Simulation summary

[r2SCAN with HSE06 band edges] sinoite (disilicon dinitride oxide), Zr_Si defect, in the growth that favours it most, with chemical potentials relative to the elements of -1.95 eV for Zr and -0.03 eV for Si (remark: not converged with the cell's size; not checked against measurements): energy of formation for net charge 0 with the electron chemical potential at the VBM = 2.48 eV, energy of formation for net charge -1 with the electron chemical potential at the VBM = 8.08 eV, energy of formation for net charge -2 with the electron chemical potential at the VBM = 13.43 eV, defect formation energy at mid-gap = 2.48 eV
[B2GP-PLYP-D3(BJ)//ωB97X-D3(BJ)] dissociative electron attachment to gas-phase WF3(OH) producing WF3⁻ and OH (remark: not checked against measurements): reaction threshold energy from thermochemistry at 0 K = 3.40 eV
[r2SCAN + spin-orbit coupling + Boltzmann transport with a constant relaxation time] CrB-type strontium monogermanide, r2SCAN structure, axes c < a < b (remark: the same calculation in r2SCAN missed its lab check on Hall coefficients for a constant mean free path; so anisotropic that a polycrystal's value can lie far from the mean): ordinary Hall coefficient R0 at 295 K in a weak field parallel to a (negative for electron-like carriers) = -7.13 ×10⁻¹⁰ m³/C, low-field ordinary Hall constant at 295 K for a field applied along the b direction (positive if hole-like) = 13.0 ×10⁻¹⁰ m³/C, 295 K low-field ordinary Hall coefficient (B along c, electrons negative, holes positive) = -9.69 ×10⁻¹⁰ m³/C, direction-averaged ordinary low-field Hall coefficient RH at 295 K (negative for electrons) = -1.27 ×10⁻¹⁰ m³/C
[r2SCAN on r2SCAN+rVV10 geometries] gaseous trimethyl(pyrrolidino)silane (SiMe3(NC4H8)), Si atom (bonded to N and 3 C), isolated molecule: Si Bader charge (ground state) = 2.88 e, QTAIM charge of Si in the presence of the core hole, including the hole's charge = 2.17 e
[r2SCAN molecular dynamics] fluorinated monoclinic HfO2(-111) surface with 18.3 F atoms per nm², one impact of a neutral 50 eV Ar atom, incident along the normal, on a line that passes 1.14 Å from F 1.0 Å above the top and 1.30 Å from Hf 0.5 Å below the top, slab at 0 K, depths below the host's highest atom, negative above it (remark: one trajectory, not a mean): depth of the impinging particle after 27.4 fs of simulation time = -0.44 Å, depth of the impinging particle after 28.3 fs of simulation time = -0.36 Å, depth of the impinging particle after 45.5 fs of simulation time = 0.55 Å, depth of the impinging particle after 114.2 fs of simulation time = 1.54 Å, depth of the impinging particle after 239.1 fs of simulation time = 1.62 Å, depth of the impinging particle after 323.1 fs of simulation time = 1.74 Å
[PBEsol at r2SCAN's lattice] 4H-silicon carbide, O_C defect, 4H polytype, charge 0, Cs symmetry, atom: the defect's O, with 2 Si as neighbours: ωE (stiffest axis, all other atoms clamped) = 727 1/cm
[rev-vdW-DF2] SiF2CH3 adsorbate on NbSi2(10-12), Si-terminated: sum of net atomic Bader charges over the adsorbate = -0.11 e, ΔΦ_ads at an area of 1.53 nm² per adsorbate = -0.14 eV, harmonic ν_max of the adsorbate = 3032 1/cm
[LAK on r2SCAN geometries] In2O3 in the amorphous state, In atom (bonded to 6 O at 2.11 to 2.52 Å), defect-free, quenched sample 4 (remark: such values missed their lab check, which had only other elements; a learned potential made the glass): C_Q(¹¹⁵In) = -184 MHz
[DFT (r2SCAN)] HfRh3 (Pm-3m) (remark: not checked against measurements): Hf s contribution to the projected density of states at the Fermi level = 9 %, Hf p contribution to the projected density of states at the Fermi level = 1 %, Hf d contribution to the projected density of states at the Fermi level = 18 %, Rh s contribution to the projected density of states at the Fermi level = 4 %, Rh p contribution to the projected density of states at the Fermi level = 5 %, Rh d contribution to the projected density of states at the Fermi level = 64 %
[DFT (r2SCAN)] wurtzite ZnO (P63mc), S on O's site next to a vacancy of O, charge +2: average Bader charge of 2 O atoms 3.6 Å from the defect center = -1.25 e, Bader effective charge of an individual Zn atom at a distance of 3.8 Å from the defect center = 1.22 e, Bader effective charge of an individual O atom at a distance of 3.9 Å from the defect center = -1.27 e, average Bader charge of 2 O atoms 4.2 Å from the defect center = -1.26 e, average Bader charge of 2 O atoms 4.5 Å from the defect center = -1.26 e
[r2SCAN with semicore states] amorphous InGaZnO4, O atom (bonded to 2 In, 1 Ga and 1 Zn at 1.90 to 2.24 Å), defect-free, quenched sample 5 (remark: such values missed their lab check; a learned potential made the glass; the sign means little, as η is near 1): ¹⁷O QCC (C_Q) = -1.73 MHz
[r2SCAN-D4//ωB97X-D3(BJ)] gas-phase dissociative ionization e⁻ + TaCl4(OtBu) → TaCl3(OtBu) + Cl⁺ + 2 e⁻ (remark: not checked against measurements): reaction threshold energy from thermochemistry at 0 K = 17.06 eV
[ωB97M-V//ωB97X-D3(BJ)] MnO3Cl⁻(g) → MnO2Cl⁻(g) + O(g) (remark: not checked against measurements; unsure, as CCSD(T) disagrees; the double hybrid and the other functionals disagree; a ground state's spin is unsure): dissociation energy at 0 K = 2.97 eV
[r2SCAN on HSE06 geometries] theta-alumina, V_O-V_Al associate, charge +1, spin 1, on the Al site with 4 O at a mean 1.77 Å and the O site with 3 Al at a mean 1.83 Å, about C1 symmetry, nucleus: O with 3 Al at 1.79 to 1.93 Å, 3.07 Å from the atom with the most spin: ¹⁷O NQCC = -6.32 MHz, spin density integrated over the atom's Voronoi cell = 0.469 electrons
[r2SCAN-D4/SMD//B3LYP-D4] aqueous reaction of HF with [Ga(OH)3-NH2]⁻, a cluster representing GaN in base, to break the Ga-N bond, 3 further explicit waters, etchant at 1 mol/L, a path on which the metal first binds the new group (remark: this method missed its lab check; the change with temperature is unreliable; the metal has fewer neighbors than in many solids, so may react far more easily than its film; the metal may hold too few waters; ωB97M-V's barriers on metals are below measured ones): lg(k/s⁻¹) per bond from Eyring theory at 80 °C and c(etchant) = 1 mol/L = 9.8
[DFT (r2SCAN)] amorphous oxide with a metal composition of In:Ga:Zn = 1:3:6, O atom (bonded to 1 Ga and 2 Zn at 1.79 to 1.95 Å), defect-free, quenched sample 1 (remark: such values missed their lab check; a learned potential made the glass): ¹⁷O QCC (C_Q) = 5.36 MHz, quadrupolar asymmetry parameter ηQ = 0.40